Computed values

Pd3PtGe2V2 (Pm) by DFT-PBEsol → mean distance from the V site to its 8 nearest neighbours 2.673 Å